DFT results

1. HCOOH* → COOH* + H* on Ru(0001) precovered with 1.3 cod nm⁻², 1.59 nm² cell, cod: 1,5-cyclooctadiene: RPBE//rev-vdW-DF2 activation energy from the adsorbed reactant 0.50 eV, ETS − E(separately adsorbed products) 1.26 eV
2. the reaction Ir(CH2CHCH2)3* → Ir(CH2CHCH2)2* + CH2CHCH2* on Ir(111) precovered with 3.1 CH2CHCH2 per nm², 1.61 nm² cell: optB88-vdW//rev-vdW-DF2 (remark: the same calculation in rev-vdW-DF2 missed its lab check on clean surfaces' barriers) activation energy from the adsorbed reactant 0.46 eV
3. reaction Al(CH3)(Cp)* → Al(Cp)* + CH3* on Al/Ru-terminated RuAl(110): r2SCAN+rVV10//rev-vdW-DF2 (remark: the same calculation in rev-vdW-DF2 missed its lab check; an adsorbate's ring lies on the surface, and has nearly left its metal; the slab's lower magnetic state isn't used) activation energy from the adsorbed reactant 0.54 eV
4. reaction Zr(CH3CH(CH2)CH3)CpCl2* → Zr(CH3C(CH2)CH3)CpCl2* + H* on Al-terminated D023-ZrAl3(110): optB88-vdW//rev-vdW-DF2 (remark: the same calculation in rev-vdW-DF2 missed its lab check; the barrier may be too low, as DFT didn't follow the whole path) activation energy from the adsorbed reactant 0.44 eV
5. reaction MoO(acac)2(OH)* → MoO2(acac)2* + H* on Mo(111), acac: acetylacetonate: RPBE//rev-vdW-DF2 (remark: close to its periodic image, so may depend on the cell's size; the barrier may be far too high, as the path may not begin at the reactant's lowest pose) activation energy from the adsorbed reactant 1.31 eV
6. H₂O* dissociation to OH* and H* on the Rh(111) surface at a Cp precoverage of 1.9 nm⁻², lateral cell area: 1.57 nm²: rev-vdW-DF2 (remark: this method missed its lab check on clean surfaces' barriers) activation energy from the adsorbed reactant 0.75 eV, ETS − E(separately adsorbed products) 0.85 eV, transition-state energy relative to the gas-phase reactant 0.34 eV
7. surface decomposition of AlHI₂* to AlHI* + I* on the Al termination of NiAl(100): rev-vdW-DF2 (remark: this method missed its lab check; the saddle has no imaginary mode on a rigid slab; an earlier saddle may be higher) activation energy from the adsorbed reactant 0.00 eV, transition-state energy relative to the gas-phase reactant -2.92 eV
8. SiCl₄* dissociation to SiCl₃* + Cl* on the (112) face of Si-terminated tetragonal MoSi₂ carrying 8.1 CO per nm², lateral cell area: 1.24 nm²: RPBE//rev-vdW-DF2 (remark: the surface itself rearranges; the layer rearranges into a lower form than its reference; an adsorbed state may be short-lived; the layer has a lower arrangement that the search missed; counts from the reactant's rearranged layer; the top may be too high, as its layer is in a higher form than the reactant's; may include a further rebuilding of the surface; the reactant is unbound in this method, so this means little) activation energy from the adsorbed reactant 1.50 eV
9. reaction Co(Me-amd)2* → Co(Me-amd)* + Me-amd* on Si-terminated CoSi2(111) precovered with 8.1 Cl per nm², 1.49 nm² cell, Me-amd: N,N'-dimethylacetamidinate: optB88-vdW//rev-vdW-DF2 (remark: the same calculation in rev-vdW-DF2 missed its lab check on clean surfaces' barriers; the surface itself rearranges; includes a transfer of charge that depends on the cell, and is probably overstated; the layer rearranges into a higher form than its reference, and a lower one may exist; only an estimate, as no saddle converged) activation energy from the adsorbed reactant 2.99 eV
10. reaction Cu(Me-amd)* → Cu(CH3NC(CH3)NCH2)* + H* on Al-terminated θ-CuAl2(001) precovered with 2.2 Me-amd per nm², 1.83 nm² cell, Me-amd: N,N'-dimethylacetamidinate: optB88-vdW//rev-vdW-DF2 (remark: the same calculation in rev-vdW-DF2 missed its lab check on clean surfaces' barriers; the surface itself rearranges; it may split as it lands; the layer has a lower arrangement that the search missed; the layer rearranges into a higher form than its reference, and a lower one may exist) activation energy from the adsorbed reactant 1.94 eV
11. reaction Al(dmap)Cl* → AlCl* + dmap* on Al-terminated Ni2Al3(10-11), dmap: 1-dimethylamino-2-propoxide: optB88-vdW//rev-vdW-DF2 (remark: the same calculation in rev-vdW-DF2 missed its lab check; DFT didn't follow the whole path) activation energy from the adsorbed reactant 1.24 eV